Simulation summary

Crystal, Symmetry, Case, Functional, Mean atomic volume [A^3/atom]
MgGa2GeN4, Pmn21, -, HSE06 hybrid DFT, 11.5
bismuth scandium aluminum telluride (BiScAlTe3), "P-3m1, no. 164", -, r2SCAN+D4, 33.1
LiBa3GaP2H2S, Pmm2, -, r2SCAN meta-GGA, 22.0
Li2Mn2OF6, P-1, -, r2SCAN+U, 10.7
CuInAs2Se6, "P31c, no. 159", -, r2SCAN meta-GGA, 26.6
HfTaTe, P4/nmm, no spin, r2SCAN+rVV10, 22.9
scandium oxide (Sc3O4), "Cmmm, no. 65", -, DFT (PBEsol), 11.9
magnesium palladium copper hydride (MgPdCu2H4), "I-42m, no. 121", -, HSE06 hybrid DFT, 9.1